Calculated properties

[r2SCAN+rVV10//rev-vdW-DF2] the reaction Co(CO)2(NO)* → Co(CO)2* + NO* on Co/Si-terminated CoSi2(110) (remark: this method puts whole depositions too far uphill): Δ_rE for separately adsorbed species = -0.13 eV
[rev-vdW-DF2] elementary step CH3N(CH3)CH2C(CH3)(O)O* + * → CH3N(CH3)CHC(CH3)(O)O* + H* on Cu(111) (remark: this method missed its lab check): E_a from the adsorbed reactant = 0.95 eV
[PBEsol] perovskite SrTiO3 with 1 Zr for Ti in 4 formula units, (001) film clamped to the lattice of SrVO3, space group P4 (remark: not checked against measurements; for one orientation of the dopants): lowest Γ-point optical phonon frequency (20-atom cell, no LO-TO splitting) = 95 cm-1, maximum optical phonon frequency at Γ (20-atom cell, LO–TO splitting neglected) = 845 cm-1
[r2SCAN+rVV10] planar-constrained hexagonal h-Al0.67Sc0.33N with 8.33% of the cations replaced by Ga, σ = 0, single SQS configuration, Al28Sc16Ga4N48: unit-cell edge length a = 3.432 angstrom, c-axis lattice constant = 4.311 angstrom
[scalar-relativistic MP2] isolated system of one neutral phosphorus atom and one neutral krypton atom, lowest potential curve found, separated-atom asymptote set to zero (remark: not checked against measurements): interaction energy ΔE_int at 1.1 Å = 78.26 eV, interaction energy ΔE_int at 1.2 Å = 52.89 eV, interaction energy ΔE_int at 1.3 Å = 35.60 eV, interaction energy ΔE_int at 1.4 Å = 24.01 eV, interaction energy ΔE_int at 1.5 Å = 16.32 eV, interaction energy ΔE_int at 1.6 Å = 11.24 eV
[transition-state theory on r2SCAN+rVV10] amorphous SiO2 with 4.1 Si-CH3 per nm², reaction Ru(tmm)(CO)3 → Ru(tmm)(CO)2* + CO (Ru(tmm)(CO)3 = tricarbonyl(trimethylenemethane)ruthenium), 1.45 nm² cell, gas at 10 Pa (remark: not checked against measurements; may include the release of crowding strain; one patch of a glass that a learned potential made; the slab may have a lower form): E_a for desorption of the gaseous product (Arrhenius, 250 °C) = 0.12 eV, log₁₀ of the Arrhenius prefactor for desorption of the gaseous reaction product, in s⁻¹, at 250 °C = 13.5, log10[k_des(product) (s⁻¹)] at 250 °C = 12.4
[r²SCAN] a-GaZnO (Ga:Zn = 1:5), Zn atom (bonded to 4 O; 3.87 Å from the defect) at interstitial H (charge -1; as a hydroxyl; nearest metals Zn at 2.4 Å, Zn at 2.4 Å, Zn at 2.4 Å, Ga at 2.9 Å and Zn at 2.9 Å) (remark: such values missed their lab check; a learned potential made the glass; metals trap two of the electrons, and in HSE06 such forms are almost never as stable as charge +1): ⁶⁷Zn quadrupole coupling C_Q (eQV_zz/h) = 39.4 MHz, quadrupolar asymmetry parameter η_Q = 0.39
[ωB97M-V//r2SCAN+rVV10] amorphous MoO3 surface bearing 4.1 OH groups per square nanometer, a model of the native oxide on Mo metal, pyridine adsorbed, A = 1.46 nm² per cell (remark: not checked against measurements; one patch of a glass that a learned potential made): adsorption energy for molecular (undissociated) adsorption, negative if favorable = -0.91 eV
[ωB97M-V/SMD//B3LYP-D4] Si–H oxidation in Si(SiH3)(OH)2–H (Si model cluster) by HO2⁻(aq), stepwise oxidative pathway, 1 M etchant, 3 added explicit waters (remark: this method missed its lab check): relative Gibbs energy of the pre-reactive complex (25 °C, separated reactants as zero) = -16.0 kJ mol⁻¹, ΔG‡(TS1) vs. separated reactants (Si–O formation, 25 °C) = 13.5 kJ mol⁻¹, ΔG of the adduct intermediate with respect to the separate reactants at 25 °C = -4.9 kJ mol⁻¹, G_rel of TS2 (H–O formation + Si–H scission + O–O scission + H transfer, 25 °C, zero at isolated reactants) = 48.0 kJ mol⁻¹, Gibbs free energy change from the separated reactants to the product complex at 25 °C = -460.2 kJ mol⁻¹
[r2SCAN+rVV10] Si(110):H (1 H per top Si), etch step Cl2(g) → Cl (on a further H) + Cl (on the site's own Si and its neighbour Si), with the surface's Si-Si (the named bond) and Si-H parted, which frees HCl (the first reaction of Cl2 near the Si-Si chain bond of (*Si)(*SiH)SiCl2; once the site has reacted with 1 HCl), simulation cell of 1.25 nm² (remark: its k-points omit Γ, so the gap may be too wide): vacuum-aligned HOMO level of the starting slab = -5.55 eV, vacuum-referenced lowest unoccupied eigenvalue of the slab prior to the step = -3.52 eV
[LDA] Pbcn-phase HfO2, epitaxially strained to the (011) plane of the polar phase at +2% biaxial strain, in its own lowest-energy orientation (remark: not checked against measurements): film energy relative to the polar orthorhombic phase (Pca2_1) film = 141.5 meV per formula unit
[PBEsol on r2SCAN+rVV10 geometries] freestanding ZrO2 membrane with (011) faces and 8 cation layers, derived from the monoclinic P21/c polymorph, 1 NH3 adsorbed on each surface per 38 Å² cell (remark: not checked against measurements; sensitive to the arrangement of H): absolute difference in E_vac between the top and bottom surfaces = 0.01 eV
[rev-vdW-DF2] CCHNHC adsorbed on the Ni(111) surface (remark: this method missed its lab check): formation energy taking CH4(g), NH3(g) and H2(g) as reference states = 4.07 eV
[r2SCAN+rVV10//rev-vdW-DF2] elementary step CH3O* + * → HCHO* + H* on Mo(321) (remark: not checked against measurements): Δ_rE for separately adsorbed species = -0.24 eV
[ωB97M-V/C-PCM//B3LYP-D4] aqueous reaction SiH(SiH3)2-OH + HF (Si–O cleavage, silicon cluster model), 3 extra explicit H2O, [etchant] = 1 M, associative pathway (remark: this method missed its lab check): Gibbs free energy barrier at 25 °C (largest rise from the reactants or any preceding minimum) = 67.8 kJ mol⁻¹, base-10 logarithm of the per-bond Eyring rate in s⁻¹ at 25 °C and an etchant concentration of 1 mol L⁻¹ = 0.9
[ωB97X-D3(BJ)] gaseous TaCl4(NHMe), name: tetrachloro(methylamido)tantalum: vibrational zero-point energy = 1.635 eV
[transition-state theory on r2SCAN+rVV10] amorphous Al2O3 with 7.2 OH per nm², reaction [C6H6N]* + GaMe3 → Me* + [C6H6N]GaMe2 (GaMe3 = trimethylgallium) at a full inhibitor layer of aniline (bound by aniline + OH* → C6H6N* + H2O; 4.5 per nm²), less one molecule per cell,, 1.11 nm² cell, gas at 10 Pa (remark: not checked against measurements; an unconfirmed saddle; one patch of a glass that a learned potential made; the slab has a lower form; with estimated vibrations): log10 of the prefactor of the reaction from the adsorbed state in s⁻¹ at 250 °C = 8.6, log10(k/s⁻¹) from the adsorbed state at 250 °C = -3.5
[transition-state theory on optB88-vdW//r2SCAN+rVV10] bare TiSi2(001) in the C54 phase, HfI4 adsorbed, A = 1.57 nm² per cell (remark: not checked against measurements; the slab has a lower form): Arrhenius activation energy E_a,des for desorption of the intact molecule, T = 250 °C = 4.41 eV, log10 of the rate constant for non-dissociative desorption in s⁻¹ at 150 °C = -33.9, log10 of the rate constant for non-dissociative desorption in s⁻¹ at 250 °C = -23.8, log10 of the rate constant for non-dissociative desorption in s⁻¹ at 350 °C = -17.0, log10 of the rate constant for non-dissociative desorption in s⁻¹ at 450 °C = -12.1
[transition-state theory on ωB97M(2)//PBE0-D3(BJ)] gas-phase reaction WO2Br2 + NH3 → WO2Br(NH2) + HBr (remark: not checked against measurements; the barrier from the reactants' complex may be much higher): log10 of the pseudo-first-order rate coefficient (s⁻¹) at 200 °C under 100 Pa of the co-reactant = -5.4, log10 of the pseudo-first-order rate coefficient (s⁻¹) at 300 °C under 100 Pa of the co-reactant = -4.0, log10 of the pseudo-first-order rate coefficient (s⁻¹) at 400 °C under 100 Pa of the co-reactant = -3.0
[PBEsol] CaIr2B2 (space group Fddd), r2SCAN structure, axes a < b < c: average Fermi velocity = 4.88 ×10⁵ m/s
[HISS] regular O atom near the a-HfO2/a-InGa3Zn2O8 interface, 4.0 Å into the amorphous InGa3Zn2O8 from interface 2, total charge +1, reaction: O-H → H on another O, sought towards the channel's middle (remark: one path at one site in one model; the products have a lower arrangement; not checked against measurements): E_a,rev = 0.19 eV, total-energy change from initial to final state = 1.08 eV
[CCSD(T)//ωB97X-D3(BJ)] the gas-phase dissociative ionization e⁻ + RuI(CO) → RuI + CO⁺ + 2 e⁻ (remark: not checked against measurements; a ground state's spin is unsure): thermochemical threshold at 0 K = 15.87 eV
[scalar-relativistic r2SCAN] isolated system of one neutral beryllium atom and one neutral magnesium atom, lowest electronic state found, positive when Mg carries the partial positive charge: dipole moment at a separation of 2 Å = 1.55 D, dipole moment at a separation of 2.2 Å = 0.44 D, dipole moment at a separation of 2.4 Å = 0.49 D, dipole moment at a separation of 2.6 Å = 0.52 D
[optB88-vdW//rev-vdW-DF2] *SiHCl2 → *SiHCl + *Cl on TaSi2(10-12) (Si-terminated) (remark: the same calculation in rev-vdW-DF2 missed its lab check): E_a from the adsorbed reactant = 0.33 eV